- hydroxylated monoclinic HfO2(-111), with 2.3 terminal OH and 2.3 bridging OH per nm², HfCl4 adsorbed on a full inhibitor layer of butanethiol (bound by BuSH + OH* → C4H9S* + H2O; 3.8 per nm²), less one molecule per cell,, 1.31 nm² cell, gas at 10 Pa: transition-state theory on rev-vdW-DF2//r2SCAN+rVV10 (remark: not checked against measurements; with estimated vibrations) log10(equilibrium coverage) of the molecularly adsorbed species at 250 °C, as a fraction of sites and with reactions neglected -0.1
- TiN(111) capped by 1 ML O in the next-layer N positions, with one in three O bearing H, H2 adsorbed on a full inhibitor layer of trimethoxy(propyl)silane (bound by Si(nPr)(OMe)3 + H* → SiC5H13O2* + CH4O; 1.8 per nm²), supercell area 1.62 nm², p_gas = 10 Pa: transition-state theory on r2SCAN+rVV10 (remark: this method missed its lab check on layers' densities and losses) log10(equilibrium coverage) of the molecularly adsorbed species at 250 °C, as a fraction of sites and with reactions neglected -7.5